bare Cu(111), O atom (bonded to C and Sn, and to Cu of the surface; one of 2 alike) of intact adsorbed Sn(OMe)4, coverage 1.14 per nm²; r2SCAN+rVV10 (remark: partly dissociated, with a bond stretched by over 18%); bond length O-C: 1.42 Å; bond length O-Sn: 2.16 Å; bond length O-Cu (to the surface): 2.02 Å; height above the adsorbate-free surface's top heavy atom: 2.1 Å
p(2×2)-O/Ir(111) (0.25 ML, fcc hollow), O atom (bonded to C, and to 2 Ir of the surface) of intact adsorbed HCHO, adsorbed at an areal density of 0.98/nm²; r2SCAN+rVV10 (remark: at best metastable, as a reacted form is lower); bond length O-C: 1.42 Å; bond length O-Ir (to the surface): 2.14 Å; height above the adsorbate-free surface's top heavy atom: 0.6 Å
hydroxylated α-Al2O3(0001), with 15.3 bridging OH per nm², O atom (in a molecule with no bond to the surface; bonded to C; one of 6 alike) of intact adsorbed dicobalt hexacarbonyl tert-butylacetylene, coverage 0.73 per nm²; r2SCAN+rVV10; bond length O-C: 1.14 Å; height above the adsorbate-free surface's top heavy atom: 2.9 Å
bare GaN(101̄0) surface, O atom (bonded to C, and to Ga of the surface) of intact adsorbed Mo(CO)6, adsorbed at an areal density of 1.01/nm²; r2SCAN+rVV10; bond length O-C: 1.27 Å; bond length O-Ga (to the surface): 2.05 Å; height above the adsorbate-free surface's top heavy atom: 1.4 Å
bare Ru(0001) slab, O atom (bonded to C) of intact adsorbed Co(CO)3(NO), adsorbed at an areal density of 0.99/nm²; r2SCAN+rVV10 (remark: partly dissociated, with a bond stretched by over 18%); bond length O-C: 1.14 Å; height above the adsorbate-free surface's top heavy atom: 5.0 Å
clean CoSi₂(111) surface with Si–Co–Si trilayer termination, O atom (bonded to C and Ti) of intact adsorbed Ti(OMe)4, adsorbed at an areal density of 0.91/nm²; r2SCAN+rVV10; bond length O-C: 1.39 Å; bond length O-Ti: 1.83 Å; height above the adsorbate-free surface's top heavy atom: 3.6 Å
bare Rh(111) slab, O atom (in CO; bonded to C; one of 2 alike) of the adsorbed product of the step Co(C5H5)(CO)* → Co(C5H5)* + CO* (earlier: CoCp(CO)2 dissociates at its bond to CO), adsorbed at an areal density of 1.01/nm²; r2SCAN+rVV10 (remark: may be in another magnetic state; the product may have lower forms); bond length O-C: 1.19 Å; height above the adsorbate-free surface's top heavy atom: 2.6 Å
aminated monoclinic HfO2(001), with 3.8 bridging NH2 and 3.8 bridging OH per nm², O atom (in C6O6W; bonded to C; 4.7 Å above the adsorbate-free surface's top heavy atom) of reacted W(CO)6 (turned into C6H2NO6W (with NH2 from the slab, on Hf)), coverage 0.95 per nm²; r2SCAN+rVV10 (remark: the surface is metastable, as it has a lower form; other products may be lower); bond length O-C: 1.15 Å
hydroxylated hexagonal La₂O₃(0001) surface at a coverage of 10.0 OH nm⁻², O atom (in C2H3O2; bonded to C, and to La of the surface; accepting an H bond from O; one of 2 alike) of reacted acetic acid (split into C2H3O2 (on La) and H (on O)), adsorbed at an areal density of 0.83/nm²; r2SCAN+rVV10 (remark: one of several forms of this termination; the surface is metastable, as it has a lower form; other products may be lower); bond length O-C: 1.26 Å; bond length O-La (to the surface): 2.71 Å; hydrogen-bond length from H to its acceptor (accepted from O): 1.94 Å; height above the adsorbate-free surface's top heavy atom: 0.9 Å
bare Mo(110), O atom (bonded to C and Hf, and to Mo of the surface; one of 3 alike) of intact adsorbed Hf(OEt)4, coverage 0.65 per nm²; r2SCAN+rVV10; bond length O-C: 1.43 Å; bond length O-Hf: 2.12 Å; bond length O-Mo (to the surface): 2.11 Å; height above the adsorbate-free surface's top heavy atom: 2.3 Å